[r2SCAN+rVV10] Nb8Fe [R-3], wavelength: 633, thickness: 10: smallest eigenvalue of the plasma frequency tensor = 4.36 eV, plasma frequency anisotropy ω_p,mid/ω_p,max along the principal axes = 1, reflectivity R(λ = 633 nm) = 65 %, localised surface plasmon Q factor (−ε_1/ε_2) for 633 nm light = 0.37, L* = 83, CIELAB a* = 1
[r2SCAN+rVV10] CuIn2Se4 [I-4]: smallest eigenvalue of the plasma frequency tensor = 2.54 eV, plasma frequency anisotropy ω_p,mid/ω_p,max along the principal axes = 1, total solar absorptance of a smooth, flat surface = 71 %, daylight transmittance at a film thickness of 10 nm = 82 %, localised surface plasmon Q factor (−ε_1/ε_2) for 633 nm light = 0.00, reflectivity R(λ = 633 nm) = 16 %
[GGA-PBEsol] B19 WIr, wavelength: 555, thickness: 200: smallest eigenvalue of the plasma frequency tensor = 6.24 eV, plasma frequency anisotropy ω_p,mid/ω_p,max along the principal axes = 0.97, reflectivity R(λ = 555 nm) = 53 %, localised surface plasmon Q factor (−ε_1/ε_2) for 555 nm light = 0.00, L* = 77.7, CIELAB a* = -1
[GGA-PBEsol] Ti3SiN2 [P63/mmc], wavelength: 633, thickness: 10: smallest eigenvalue of the plasma frequency tensor = 2.99 eV, plasma frequency anisotropy ω_p,mid/ω_p,max along the principal axes = 1, reflectivity R(λ = 633 nm) = 68 %, localised surface plasmon Q factor (−ε_1/ε_2) for 633 nm light = 0.59, L* = 83, CIELAB a* = 2
[r2SCAN+rVV10] MgSb3O6 [R-3]: smallest eigenvalue of the plasma frequency tensor = 0.71 eV, plasma frequency anisotropy ω_p,mid/ω_p,max along the principal axes = 1, total solar absorptance of a smooth, flat surface = 79 %, daylight transmittance at a film thickness of 10 nm = 75 %, localised surface plasmon Q factor (−ε_1/ε_2) for 633 nm light = 0.00, reflectivity R(λ = 633 nm) = 18 %
[r2SCAN meta-GGA] TaTe5 [Cmcm], wavelength: 633, thickness: 10: smallest eigenvalue of the plasma frequency tensor = 0.72 eV, plasma frequency anisotropy ω_p,mid/ω_p,max along the principal axes = 0.86, reflectivity R(λ = 633 nm) = 42 %, localised surface plasmon Q factor (−ε_1/ε_2) for 633 nm light = 0.00, L* = 71, CIELAB a* = -1
[r2SCAN meta-GGA] alpha-diplatinum silicide, wavelength: 633, thickness: 10: smallest eigenvalue of the plasma frequency tensor = 6.19 eV, plasma frequency anisotropy ω_p,mid/ω_p,max along the principal axes = 0.66, reflectivity R(λ = 633 nm) = 64 %, localised surface plasmon Q factor (−ε_1/ε_2) for 633 nm light = 0.36, L* = 82, CIELAB a* = 1
[r2SCAN meta-GGA] CuZr4S8 [P3m1]: smallest eigenvalue of the plasma frequency tensor = 0.95 eV, plasma frequency anisotropy ω_p,mid/ω_p,max along the principal axes = 1, total solar absorptance of a smooth, flat surface = 70 %, daylight transmittance at a film thickness of 10 nm = 41 %, localised surface plasmon Q factor (−ε_1/ε_2) for 633 nm light = 0.00, reflectivity R(λ = 633 nm) = 36 %
[GGA-PBEsol] TiNb3C4 [Cmmm], wavelength: 555, thickness: 200: smallest eigenvalue of the plasma frequency tensor = 6.33 eV, plasma frequency anisotropy ω_p,mid/ω_p,max along the principal axes = 0.99, reflectivity R(λ = 555 nm) = 37 %, localised surface plasmon Q factor (−ε_1/ε_2) for 555 nm light = 0.00, L* = 67.3, CIELAB a* = 3
[GGA-PBEsol] MgTi4O8 [F-43m], wavelength: 633, thickness: 10: smallest eigenvalue of the plasma frequency tensor = 2.51 eV, plasma frequency anisotropy ω_p,mid/ω_p,max along the principal axes = 1, reflectivity R(λ = 633 nm) = 3 %, localised surface plasmon Q factor (−ε_1/ε_2) for 633 nm light = 0.00, L* = 33, CIELAB a* = -6
[r2SCAN meta-GGA] Sc6AsS5 [C2/m]: smallest eigenvalue of the plasma frequency tensor = 5.16 eV, plasma frequency anisotropy ω_p,mid/ω_p,max along the principal axes = 0.99, total solar absorptance of a smooth, flat surface = 37 %, daylight transmittance at a film thickness of 200 nm = 1 %, localised surface plasmon Q factor (−ε_1/ε_2) for 555 nm light = 0.38, reflectivity R(λ = 555 nm) = 30 %
[GGA-PBEsol] Hg5Pb [Pmmn], wavelength: 532, thickness: 10: smallest eigenvalue of the plasma frequency tensor = 6.38 eV, plasma frequency anisotropy ω_p,mid/ω_p,max along the principal axes = 0.94, reflectivity R(λ = 532 nm) = 73 %, localised surface plasmon Q factor (−ε_1/ε_2) for 532 nm light = 0.94, L* = 89, CIELAB a* = 1
[r2SCAN meta-GGA] Cs2Li2As [P-3m1]: smallest eigenvalue of the plasma frequency tensor = 1.29 eV, plasma frequency anisotropy ω_p,mid/ω_p,max along the principal axes = 1, total solar absorptance of a smooth, flat surface = 80 %, daylight transmittance at a film thickness of 10 nm = 78 %, localised surface plasmon Q factor (−ε_1/ε_2) for 633 nm light = 0.00, reflectivity R(λ = 633 nm) = 17 %
[r2SCAN meta-GGA] Ta4CN [C2/m], wavelength: 633, thickness: 10: smallest eigenvalue of the plasma frequency tensor = 5.26 eV, plasma frequency anisotropy ω_p,mid/ω_p,max along the principal axes = 0.90, reflectivity R(λ = 633 nm) = 53 %, localised surface plasmon Q factor (−ε_1/ε_2) for 633 nm light = 0.00, L* = 77, CIELAB a* = 0.00
[r2SCAN meta-GGA] TaNb2B2 [P4/mbm], wavelength: 633, thickness: 10: smallest eigenvalue of the plasma frequency tensor = 4.16 eV, plasma frequency anisotropy ω_p,mid/ω_p,max along the principal axes = 0.76, reflectivity R(λ = 633 nm) = 53 %, localised surface plasmon Q factor (−ε_1/ε_2) for 633 nm light = 0.00, L* = 78, CIELAB a* = -1
[GGA-PBEsol] La3SbSe2 [Immm], wavelength: 633, thickness: 10: smallest eigenvalue of the plasma frequency tensor = 4.00 eV, plasma frequency anisotropy ω_p,mid/ω_p,max along the principal axes = 0.98, photon-energy span of the optically clear window above the lowest-lying plasmon mode = 0.00 eV, reflectivity R(λ = 633 nm) = 27 %, localised surface plasmon Q factor (−ε_1/ε_2) for 633 nm light = 0.00, L* = 61